Simulation summary

LaCo6Si4 (P-6m2, hexagonal) | r²SCAN | single-crystal elastic constant C11 303 GPa | single-crystal elastic constant C12 94.6 GPa | single-crystal elastic constant C13 114 GPa | single-crystal elastic constant C33 289 GPa | single-crystal elastic constant C44 115 GPa
NiCu3Ga2 (C2/m, monoclinic) | r²SCAN | interband ε_2 at 0.5 eV 99 | interband ε_2 at 0.75 eV 54 | interband ε_2 at 1 eV 23 | interband ε_2 at 1.25 eV 13 | interband ε_2 at 1.5 eV 13 | interband ε_2 at 2 eV 15
CsRe3O6F10 (P-1, triclinic) | r²SCAN | mean atoms-in-molecules (AIM) basin volume for Cs 35.8 Å^3 | mean atoms-in-molecules (AIM) basin volume for Re 9.0 Å^3 | mean atoms-in-molecules (AIM) basin volume for O 17.5 Å^3 | mean atoms-in-molecules (AIM) basin volume for F 15.1 Å^3
Sc2Pt2InAl3 (Cm, monoclinic) | r²SCAN | V/N 18 A^3/atom
CaZn2F6 (C2/m, monoclinic) | r2SCAN shifted to the HSE06 gap | photon energy at which the direct absorption coefficient reaches 1 μm⁻¹ 7.97 eV | theoretical absorption onset energy minus bandgap 1.09 eV | photon energy at which the direct absorption coefficient reaches 10 μm⁻¹ 8.47 eV | coefficient of direct absorption for 589 nm light 0.00 per μm | theoretical maximum power conversion efficiency of a 0.5 μm thick solar cell from direct absorption 0.0 %
CrFeP (Pnma, orthorhombic) | GW (G0W0@r2SCAN) | theoretical smallest direct band-gap energy E_g,dir 0.59 eV | theoretical band gap including spin-orbit coupling 0.48 eV | VBM quasiparticle weight Z 0.68 | Z(CBM) 0.69
Zn7(SO4)2(OH)10 (P-1, triclinic) | r²SCAN | single-crystal elastic constant C45 3.8 GPa | single-crystal elastic constant C46 0.5 GPa | single-crystal elastic constant C56 -5.5 GPa
Ho3NSe3 (C2/c, monoclinic) | r2SCAN shifted to the HSE06 gap (remark: 4f levels left out) | theoretical absorption onset energy minus bandgap 0.64 eV | photon energy at which the direct absorption coefficient reaches 10 μm⁻¹ 3.40 eV | coefficient of direct absorption for 589 nm light 0.00 per μm | theoretical maximum power conversion efficiency of a 0.5 μm thick solar cell from direct absorption 4.7 %
MnIn2Cl4 (Pbam, orthorhombic) | r2SCAN+U+rVV10 | V/N 26 A^3/atom
LaIrCuGa2 (P4/nmm, tetragonal) | r²SCAN | 5d-projected electron count per La site in the occupied bands 2.1 | occupied La 5d band centre relative to E_F -2.67 eV | 4f-projected electron count per La site in the occupied bands 0.2 | occupied La 4f band centre relative to E_F -1.80 eV | 5d-projected electron count per Ir site in the occupied bands 8.0 | occupied Ir 5d band centre relative to E_F -2.66 eV
Sr17Ta10S42 (P1, triclinic) | r2SCAN+rVV10 | V/N 26 A^3/atom
BiInO3 (Pnma, orthorhombic) | r²SCAN | m_e* 0.68 m_e
Cs2NaPmCl6 (Fm-3m, cubic) | r2SCAN+rVV10 | energy separation ΔE to the next valence band 0.00 eV
Mg7Bi3N2 (Cmmm, orthorhombic) | r2SCAN+rVV10 | partial DOS of Bi 6s states at E_F per eV and Bi atom 0.018 | partial DOS of Bi 6p states at E_F per eV and Bi atom 0.95 | partial DOS of N 2p states at E_F per eV and N atom 0.17
TiRhSi (P21/m, monoclinic) | r²SCAN | interband ε_2 at 3 eV 15 | interband ε_2 at 5 eV 9.0
C14H20N4S (P21, monoclinic) | r2SCAN+rVV10 | theoretical smallest direct band-gap energy E_g,dir 2.18 eV